Within r2SCAN+rVV10//rev-vdW-DF2, the surface reaction cyclo[CH(SiH3)CHCHCHCH](ads) → Cp(ads) + SiH3(ads) on Si-terminated MnP-type RhSi(011) (b < a < c setting) (remark: the same calculation in rev-vdW-DF2 missed its lab check; a pose with a barely broken bond is lower; it probably has a faster way to split; only an estimate, as no saddle converged) is found to have a barrier height from the adsorbed reactant to the transition state of 0.43 eV.

Within transition-state theory on optB88-vdW//r2SCAN+rVV10, the reaction O-H* + HfCl4 → O-HfCl3* + HCl at a full inhibitor layer of dichlorodimethylsilane (bound by SiMe2Cl2 + H* → SiC2H6Cl* + HCl; 2.8 per nm²), less one molecule per cell, on OH-terminated amorphous SiO2 (4.1 OH nm⁻²) (surface cell area 1.45 nm², p = 10 Pa) (remark: not checked against measurements; one patch of a glass that a learned potential made; the slab has a lower form; with estimated vibrations) is found to have a lg(r_net / s⁻¹) per site, competing pathways excluded, T = 150 °C of 3.3, a lg(r_net / s⁻¹) per site, competing pathways excluded, T = 250 °C of 2.5 and a lg(r_net / s⁻¹) per site, competing pathways excluded, T = 350 °C of 2.1.

Within r2SCAN meta-GGA, polar orthorhombic (Pca21) ZrO2 with Gd on 3.12% of the cation sites and F on 1.56% of the anion sites (stress-free, one quasi-random Zr31GdO63F cell, uniform polarization reversal through the tetragonal structure) (remark: the same calculation in r2SCAN+rVV10 missed its lab check; real films switch at far lower fields) is found to have an intrinsic switching field from the maximum slope of the energy path, forward of 9.7 MV/cm and an intrinsic coercive field from the maximum slope of the switching path, backward of 9.7 MV/cm.

Within r2SCAN meta-GGA, He trapped at a vacancy in Ir (Fm-3m, cubic) (He coordinated by 12 Ir) is found to have a q_Bader(He) of -0.09 e and a QTAIM atomic basin volume of He of 4.8 Å^3.

Within r2SCAN+rVV10//rev-vdW-DF2, an adlayer of acac on Si-terminated CoSi2(111) (1.49 nm² cell, acac: acetylacetonate) (remark: not checked against measurements; the surface itself rearranges; the thin slab's top layer has slid) is found to have an adlayer formation energy per adsorbate at 4.7 nm⁻², from CH4(g), H2O(g) and H2(g) of 5.14 eV and an adlayer formation energy per adsorbate at 5.4 nm⁻², from CH4(g), H2O(g) and H2(g) of 5.47 eV.

the reaction AlCpI* → Al(Cp)* + I* on Al/Sc-terminated Al3Sc(111) was studied in rev-vdW-DF2, where its breaking Al-I bond distance at the TS equals 3.31 Å, its abs(ν_imag) at the TS, rigid slab equals 39 cm-1 and its ZPVE correction to the forward barrier height equals -0.03 eV.

The Re_Si defect in β-Si3N4 (overall spin moment 0 μB when the defect charge is -1, 1 μB when it is -2, metastable arrangement when it is -2) was studied in HISS (remark: one charge is never the lowest (negative U)), where its generalised configuration coordinate offset ΔQ between the -1 and -2 charge states equals 3.03 amu^½ Å and its maximum atomic displacement between charge states -1 and -2 equals 0.20 Å.

Within r2SCAN-D4/SMD//B3LYP-D4 with 12 explicit outer waters, the reaction [Cd(C3H4N2)(H2O)5]²⁺ ⇌ [Cd(C3H3N2)(H2O)5]⁺ + H⁺ in aqueous solution (ligand, in any protonation state: pyrazole) (remark: the same calculation in ωB97M-V/SMD missed its lab check; the method's mean absolute error on like measurements is 2.6 log units) is found to have an ionisation constant pKa at 25 °C of 8.6.